Computed values

AuSc4Se2S (space group P2/m, No. 10) / r2SCAN / volume: 20.2 Å³ per atom
Rb2LiVS4 (space group Fddd, No. 70) / r2SCAN+rVV10 shifted to the HSE06 gap / refractive index at long wavelengths: 2.12 / electronic permittivity: 4.49 / refractive index at 589 nm: 2.30 / birefringence at long wavelengths: 0.071 / birefringence at 589 nm: 0.137 / onset of direct absorption at 1 per μm: 2.74 eV